HSE06 gives SnRbCl2F (Cmcm) a calculated energy band gap of 4.40 eV. AMSET (r2SCAN's bands fitted to HSE06's, with spin-orbit coupling) gives wurtzite-kesterite ZnAg2SiS4 (temperature: 300, bands: hse06, carriers: holes, doping: 19) a μ_h (AMSET, 300 K) of 19 cm²/Vs, an AMSET-calculated p-type mobility at room temperature along the axis with the second-highest mobility of 19 cm²/Vs, a relative contribution of polar optical phonons to hole scattering in the pure crystal at room temperature of 92 %, a polar optical phonon scattering rate of holes in the pure crystal at room temperature of 76.9 per ps, a μ_p from AMSET at room temperature and 10¹⁹ holes/cm³ of 20 cm²/Vs and a p-type conductivity at p = 10¹⁹ cm⁻³ and 300 K (AMSET) of 32 S/cm. r2SCAN+rVV10 predicts that HgCdGeSe4 (I-4) has an electron effective mass m* of 0.13 mₑ. r2SCAN+rVV10 gives V2SrTl4O8 (I41/a) a min ω_opt(Γ) of 31 1/cm and a highest optical phonon frequency for q → 0 including the nonanalytic term of 854 1/cm. HSE06 with spin-orbit coupling gives Ba4SbTe2F7 (R3m) a CB-edge spin splitting Δ_c from HSE06 of 36 meV, a bandgap calculated using HSE06 with SOC of 1.15 eV, a spin splitting at the top of the valence band with the HSE06 hybrid functional of 133 meV, a HSE06 conduction-band-edge Rashba constant of 0.90 eV Å, an E_g^dir − E_g (HSE06+SOC) of 0.47 eV and a valley splitting at the valence band maximum (HSE06) of 133 meV. r2SCAN predicts that Li2BeSiS4 (Pmn21) has a formation energy of -1.20 eV atom⁻¹. r2SCAN+rVV10 predicts that Mg2Ga2Se2S3 (P-3m1) has a V/N of 21.3 Å³ per atom. r2SCAN+D4 predicts that ordered W0.5Mo0.5Se0.5S1.5 (P3m1) has a formation energy of -0.87 eV atom⁻¹. r2SCAN gives GaLuC (Cmcm) a formation energy of -0.48 eV atom⁻¹. r2SCAN gives TiMgNaKO4 (I-4) a formation energy of -2.68 eV atom⁻¹. r2SCAN+rVV10 gives AsTeCl (C2/m) a magnetic moment of 0.00 Bohr magnetons per atom. PBEsol predicts that Mo3Sb4Te2S6 (P-6m2) (wavelength: 633, thickness: 10) has a b* of -3, a chroma in the L*a*b* color space of 4, a solar absorption efficiency of a flat surface of 38 %, a visible light transmission (VLT) at 10 nm film thickness of 23 %, a width of the spectral range with hyperbolic behavior of 1.15 eV and a variation of reflectance R with polarisation at 633 nm of 2 points. r2SCAN predicts that PdBe2Al (Fm-3m) has a V/N of 11.3 Å³ per atom. r2SCAN+rVV10 predicts that Hg3(SeO4)(TeO3)2 (P21) has a min ω_opt(Γ) of 35 1/cm, a highest optical phonon frequency for q → 0 including the nonanalytic term of 853 1/cm and a smallest principal static dielectric constant of 15.14. PBEsol gives InTiHfC (P63mc) a formation energy of -0.74 eV atom⁻¹. r2SCAN+rVV10 predicts that LuOI (P4/nmm) has a formation energy of -2.95 eV atom⁻¹. r2SCAN, of the electrons alone, at long wavelengths gives Te2SeO7 (Pnma) a n_max − n_min of 0.113 and a real part of the refractive index of 1.969. r2SCAN predicts that CrZnO4 (Cmcm) has a density of 4.21 g/cm3, a formation energy ΔE_cp relative to the most competing phases of -49 meV atom⁻¹ and an E_coh per atom of 4.49 eV atom⁻¹. r2SCAN predicts that CaSiF6 (R3) has a magnetic moment of 0.00 Bohr magnetons per atom. r2SCAN+rVV10 gives Pt8Pr2B (Amm2) a majority-minus-minority spin polarisation of the current of 0.0 %, a root mean square Fermi velocity of 4.66 10⁵ m/s, a minimum plasma frequency over all directions of 2.59 eV, a ρλ product of 20.2 10⁻¹⁶ Ω m², a ρ × λ (best axis) of 12.6 10⁻¹⁶ Ω m² and a (ρλ)_max (worst axis) of 35.3 10⁻¹⁶ Ω m². PBE gives CsCl-type CdCa a V/N of 28.5 Å³ per atom. r2SCAN gives PtNb3 (Cm) a formation energy of -0.41 eV atom⁻¹. r2SCAN gives TaKN2 (P4/nmm) a formation energy of -1.02 eV atom⁻¹. r2SCAN predicts that Ru2CaP2 (I4/mmm) has a formation energy of -1.03 eV atom⁻¹. r2SCAN+rVV10 gives TlAsTe2 (R-3m) a magnetic moment of 0.00 Bohr magnetons per atom. Boltzmann equation in PET-OMat, on a structure that the potential relaxed and DFT didn't gives ScDyOS2 (Pnma) (temperature: 300) a ratio of coherences' conductivity κ_C to total lattice thermal conductivity at room temperature (Boltzmann equation, machine-learned force field) of 5 %, a relative contribution of four-phonon processes to the scattering of heat-carrying modes at room temperature, from the Boltzmann transport equation with a machine-learned potential of 5 % and a phonon mean free path at which the normalized cumulative κ_L reaches 0.5 (BTE with an MLFF, T = 300 K) of 21.4 nm. r2SCAN+rVV10 gives BiLi3S3 (P4/nmm) a density of 3.96 g/cm3 and an E_coh per atom of 3.48 eV atom⁻¹. PBEsol predicts that TiScB2Cl2 (P3m1) has a magnetic moment of 0.00 Bohr magnetons per atom. isotropic Eliashberg theory in PBEsol gives Mg2IrH6 (Fm-3m) an isotropic Migdal–Eliashberg critical temperature of 130.6 K. r2SCAN predicts that Th2SrN2F4 (I4/mmm) has a formation energy of -3.50 eV atom⁻¹. r2SCAN+rVV10 predicts that Sn6Ba3As4S15 (R3m) has a min ω_opt(Γ) of -14 1/cm and a highest optical phonon frequency for q → 0 including the nonanalytic term of 366 1/cm. r2SCAN predicts that NbGaCa2O6 (R3) has a magnetic moment of 0.00 Bohr magnetons per atom.